Simulation summary

Formula & Space group & Theory & N(E) within ~0.2 eV of E$_{F}$ [states/eV per atom] & Fermi velocity averaged over the Fermi surface [10⁵ m/s] \\
\hline
AgAu & R$\bar{3}$m, #166 & revPBE & 0.283 & 13.53 \\